Calculated properties

Compound & Space group & Method & Remark & Result \\
\hline
Cd2Pt3Si & R-3m & SevenNet-0 (machine-learned potential) & - & elastic tensor component C44 10.44 GPa; Poisson's ratio from the Hill-averaged bulk and shear moduli 0.435; v_L (polycrystal) 3.672 km s⁻¹; v_t (polycrystal) 1.247 km s⁻¹; θ_D from the mean sound velocity 164.1 K \\
Ti2ZrVGe2 & P-4m2 & PET-OMat-S (machine-learned potential) & - & elastic tensor component C44 59.63 GPa; Poisson's ratio from the Hill-averaged bulk and shear moduli 0.380 \\
CaScSe2 & R-3m & SevenNet-l3i5 (machine-learned potential) & - & elastic tensor component C44 40.99 GPa; Poisson's ratio from the Hill-averaged bulk and shear moduli 0.299; v_L (polycrystal) 4.898 km s⁻¹; v_t (polycrystal) 2.624 km s⁻¹; θ_D from the mean sound velocity 306.9 K \\
CdZn3O4 & R-3m & PET-OMat-S (machine-learned potential) & - & elastic tensor component C44 51.05 GPa; Poisson's ratio from the Hill-averaged bulk and shear moduli 0.348; v_L (polycrystal) 5.587 km s⁻¹; v_t (polycrystal) 2.700 km s⁻¹; θ_D from the mean sound velocity 405.9 K \\
MgTiAuZn & F-43m & DFT (LDA) & - & elastic tensor component C44 95.79 GPa; Poisson's ratio from the Hill-averaged bulk and shear moduli 0.316; v_L (polycrystal) 4.769 km s⁻¹; v_t (polycrystal) 2.471 km s⁻¹; θ_D from the mean sound velocity 329.9 K \\
Ag2B & P63/mmc & PET-OMat-S (machine-learned potential) & - & elastic tensor component C44 47.49 GPa; Poisson's ratio from the Hill-averaged bulk and shear moduli 0.337; v_L (polycrystal) 4.101 km s⁻¹; v_t (polycrystal) 2.034 km s⁻¹; θ_D from the mean sound velocity 279.1 K \\
ZrTaNb2Ge2 & P4mm & PET-OMat-S (machine-learned potential) & - & elastic tensor component C44 68.93 GPa; Poisson's ratio from the Hill-averaged bulk and shear moduli 0.356 \\
TaMo8 & I4/mmm & MACE-MPA-0 (machine-learned potential) & - & elastic tensor component C44 84.40 GPa; Poisson's ratio from the Hill-averaged bulk and shear moduli 0.343; v_L (polycrystal) 6.480 km s⁻¹; v_t (polycrystal) 3.168 km s⁻¹; θ_D from the mean sound velocity 420.8 K \\
IrPTe & P213 & DFT (LDA) & - & elastic tensor component C44 93.69 GPa; Poisson's ratio from the Hill-averaged bulk and shear moduli 0.245; v_L (polycrystal) 5.538 km s⁻¹; v_t (polycrystal) 3.218 km s⁻¹; θ_D from the mean sound velocity 406.9 K \\
LaPt2Al2 & P4/mmm & MACE-MPA-0 (machine-learned potential) & - & elastic tensor component C44 50.04 GPa; Poisson's ratio from the Hill-averaged bulk and shear moduli 0.324; v_L (polycrystal) 4.236 km s⁻¹; v_t (polycrystal) 2.161 km s⁻¹; θ_D from the mean sound velocity 265.9 K \\
PbCdSeTe & R3m & PET-OMAD-S (machine-learned potential) & - & elastic tensor component C44 25.33 GPa; Poisson's ratio from the Hill-averaged bulk and shear moduli 0.314; v_L (polycrystal) 3.141 km s⁻¹; v_t (polycrystal) 1.635 km s⁻¹; θ_D from the mean sound velocity 180.4 K \\
HgZnSe2 & I-42d & DFT-PBEsol & - & elastic tensor component C44 28.89 GPa; highest Γ-point phonon frequency of the simulation cell 218.3 cm-1; Poisson's ratio from the Hill-averaged bulk and shear moduli 0.341; v_L (polycrystal) 3.499 km s⁻¹; v_t (polycrystal) 1.718 km s⁻¹; θ_D from the mean sound velocity 195.6 K \\
RhPd2In3 & P4/mmm & PET-MAD-S 1.6 (machine-learned potential) & - & elastic tensor component C44 63.14 GPa; Poisson's ratio from the Hill-averaged bulk and shear moduli 0.379; v_L (polycrystal) 3.922 km s⁻¹; v_t (polycrystal) 1.730 km s⁻¹; θ_D from the mean sound velocity 225.3 K \\
ScAu2AgGa2 & P-3m1 & MACE-MPA-0 (machine-learned potential) & - & elastic tensor component C44 17.25 GPa; Poisson's ratio from the Hill-averaged bulk and shear moduli 0.369; v_L (polycrystal) 3.380 km s⁻¹; v_t (polycrystal) 1.540 km s⁻¹; θ_D from the mean sound velocity 196.9 K \\
Ta2IrAl3 & P63/mmc & SevenNet-l3i5 (machine-learned potential) & - & elastic tensor component C44 53.93 GPa; Poisson's ratio from the Hill-averaged bulk and shear moduli 0.357; v_L (polycrystal) 4.814 km s⁻¹; v_t (polycrystal) 2.268 km s⁻¹; θ_D from the mean sound velocity 304.3 K \\
LaCu2AsP & I4mm & SevenNet-0 (machine-learned potential) & doubtful: it relaxed to a cell whose proportions differ from the given one's by over 8% & elastic tensor component C44 16.49 GPa; Poisson's ratio from the Hill-averaged bulk and shear moduli 0.397; v_L (polycrystal) 4.055 km s⁻¹; v_t (polycrystal) 1.673 km s⁻¹; θ_D from the mean sound velocity 216.3 K \\